Computed values

| formula | symmetry | system | method | remark | result |
|---|---|---|---|---|---|
| In3 S6 Sc1 | P2_1/m | (010) surface plane, 3.8 Å thin film | DFT-PBEsol | - | surface energy 0.26 J/m^2 |
| Al3 Zn1 | C2/m | (010) surface plane, 7.0 Å thin film | DFT (r2SCAN) | - | work function Φ 4.13 eV |
| Hf2 S8 Sn1 Ti1 | C2/m | sheet, number of layers: 1 | rVV10 | - | E_vac − E_CBM 5.92 eV |
| Cu1 Hf2 N4 Y1 | Cmcm | - | DFT (r2SCAN) | - | bulk modulus B 212 GPa |
| Zr3FeCu | C2/m | - | optPBE-vdW | - | density of states N(E) averaged over approximately EF ± 0.2 eV 1.003 states/eV per atom |
| In5Ga2AsSb6 | Cm | neutral Ga vacancy (next to 4 Sb), 42-atom cell | r²SCAN+D3(BJ) | doubtful | net spin magnetisation per cell 0.912 μB; maximum atom-resolved spin moment 0.130 μB |
| Pb4 S2 Se1 Te1 | C2/m | (100) surface plane, 7.0 Å thin film | DFT (r2SCAN) | - | E_vac − E_CBM 4.69 eV |
| Ru4 Sc1 Zr5 | P4/mmm | substitutional Ta on the Zr site (Ta_Zr) (site 3 of 3), substitution level 1/20 | DFT-PBEsol | - | density of states N(E) averaged over approximately EF ± 0.4 eV 0.789 states/eV per atom |
| V2GaC MAX phase | - | (11-20) surface plane, 4.4 Å thin film | DFT-PBEsol | - | density of states N(E) averaged over approximately EF ± 0.2 eV 0.492 states/eV per atom |
| Mg4 O16 Te3 W1 | C2 | - | BEEF-vdW | doubtful: it includes the strain energy of another functional's geometry | E_f -1.85 eV per atom |
| L10 VPt | - | (101) surface plane, 11.0 Å thin film | DFT-PBEsol | - | density of states N(E) averaged over approximately EF ± 0.2 eV 0.948 states/eV per atom |
| HfMoCN | P31m | In substituting for Mo (3-fold site), 1 in 9 | r²SCAN+SOC | - | density of states N(E) averaged over approximately EF ± 0.4 eV 0.305 states/eV per atom |
| Al2 Ga2 Mg1 | I4/mmm | - | PET-OMat-S (machine-learned potential) | - | cell volume per atom 19.3 Å³ per atom |
| Ag1 Au1 Ni2 Sn4 | C2/m | (010) surface plane, 6.1 Å thin film | DFT (LDA) | - | work function Φ 4.35 eV |
| Al1 P1 S1 Zn1 | - | (11-20) film, thickness: approx. 13 Å, indexing: ordered cell | hybrid DFT (HSE06) | - | calculated bandgap energy 2.57 eV |
| Au2 In3 Sb1 | P-4m2 | substitutional Cu on the Au site (Cu_Au), substitution level 1/8 | hybrid DFT (HSE06) | - | density of states N(E) averaged over approximately EF ± 0.4 eV 0.321 states/eV per atom |
| BaPdCuGa | R3m | (11-20) surface, 8.7 Å film | TM | doubtful: it includes the strain energy of another functional's geometry | surface energy 1.05 J/m^2 |
| NaAg3HfS4 | P-43m | Hg substituting for Na, 1 in 4 | r²SCAN+rVV10 | - | calculated largest energy gap near the Fermi level 1.192 eV; calculated occupied-unoccupied gap 0.364 eV |
| Pu2Ni2In | P4/mbm | (100) surface, 14.2 Å film | v2-sregTM | not the ground state | density of states N(E) averaged over approximately EF ± 0.2 eV 1.758 states/eV per atom; spin polarisation in the vicinity of the Fermi level 70.41 %; maximum atom-resolved spin moment 5.314 μB |
| InSiTe3 | C2/m | sheet, 1 layer | rVV10 | - | E_vac − E_CBM 4.60 eV |
| Au3 Cu1 Pd2 | C2/m | substitutional Ag on the Pd site (Ag_Pd) (site 1 of 3), substitution level 1/12 | MACE-MPA-0 (machine-learned potential) | - | energy of substitution 0.01 eV |
| L12 Pd3Sn | Pm-3m | substitutional Y on the Sn site (Y_Sn), substitution level 1/8 | PET-MAD-S 1.6+D3(BJ) (machine-learned potential) | - | energy of substitution -1.54 eV |
| Au4 Cu2 Sr3 | C2/m | substitutional Zn on the Cu site (Zn_Cu), substitution level 1/6 | PET-OMat-S (machine-learned potential) | - | energy of substitution -0.40 eV |
| Al2 C2 Cr1 V3 | P3m1 | - | DFT-PBEsol | - | C33 341.1 GPa; C44 159.6 GPa; Poisson's ratio from the Hill-averaged bulk and shear moduli 0.199; polycrystalline longitudinal sound velocity 8.571 km s⁻¹; transverse sound velocity vt of the polycrystalline aggregate 5.253 km s⁻¹; ΘD (elastic) 765.8 K |
| Cd3 Hg3 Mg1 S7 | P1 | substitutional Cu on the Cd site (Cu_Cd) (site 1 of 3), substitution level 1/6 | r²SCAN+rVV10 | doubtful: the moment doesn't fit the electron count, so bands are partly filled on this k-mesh | net spin magnetisation per cell 0.560 μB; maximum atom-resolved spin moment 0.212 μB |
| As4 Fe1 | C2/m | (110) surface plane, 10.5 Å thin film | HSE12s | - | VBM depth below vacuum 5.06 eV |
| K3TiTa2O9 (potassium titanium tantalum oxide) | P-3m1 | neutral Ti-on-K antisite (site 1 of 2), 30-atom cell | hybrid DFT (HSE06) | - | density of states N(E) averaged over approximately EF ± 0.4 eV 0.095 states/eV per atom |
| Br4 Ca1 K2 | - | (100) film, approximately 12 Å thick, indexed in the ordered unit cell, with I on the outermost Br sites | hybrid DFT (HSE06) | - | calculated minimum direct energy gap 4.987 eV |
| Ca2 O7 Ru2 | I4_1/amd | substitutional Se on the Ru site (Se_Ru), substitution level 1/8 | DFT (LDA) | - | density of states N(E) averaged over approximately EF ± 0.4 eV 0.614 states/eV per atom |
| Fe6GaGe | P4/mmm | Pb substituting for Ge, 1 in 4 | DFT (r2SCAN) | - | lattice parameter along the a axis 3.684 Å; c-axis lattice parameter 7.346 Å; mean distance between the dopant and its 12 nearest neighbours 2.679 Å; lattice volume change on a per-atom basis 2.720 % |
| Al7 As1 Mn8 | I4/mmm | dopants close together | DFT (r2SCAN) | - | closest separation of the As atom pair 3.345 Å |
| As1 P1 V1 W1 | Pmn2_1 | (010) surface plane, 11.4 Å thin film | hybrid DFT (HSE06) | - | density of states N(E) averaged over approximately EF ± 0.2 eV 0.362 states/eV per atom |